Calculated properties

struvite (NH4MgPO4·6H2O), point defect V_O, 2a site (0, 0.45, 0.28), in equilibrium with the host's decomposition products
functional: r²SCAN+rVV10 with HSE06 band edges
remark: further charges may be stable
formation energy with the Fermi level at midgap: 1.47 eV

cubic Hg3S4Zn in P-43m, (110) surface, terminated by HgZnS2 over S, from the bulk band edges
functional: r²SCAN+rVV10
E_vac − E_CBM: 5.5 eV